Computed values

ordered TiNCl0.75Br0.25 (Fmm2), freestanding sheet, 2-layer-thick film
functional: r²SCAN+D3(BJ)
cleavage energy E_cl: 0.28 J/m2